compound, space group, case, functional, ionization potential (IP) [eV]
c-elemental silicon, -, "(001) facet, 13.6 Å thick hydrogen-passivated film", LDA, 4.97
diarsenic trisulfide (As₂S₃), P-1, "2D slab, layer number N = 1", PBE+D3(BJ), 5.61